Crystal	System	Functional	Remark	Isotropic ¹¹⁵In hyperfine coupling a [MHz]	Axial ¹¹⁵In hyperfine coupling b (A∥ = a + 2b) [MHz]
c-In2O3	substitutional Be on the In site, charge 0, spin 1/2, on the In site with 6 O at a mean 2.19 Å, about C1 symmetry, nucleus: In with 6 O at 2.13 to 2.28 Å, 4.75 Å from the atom with the most spin	r2SCAN on HSE06 geometries	a lower, rearranged state exists; the isotropic part lacks core polarization	-60.7	2.40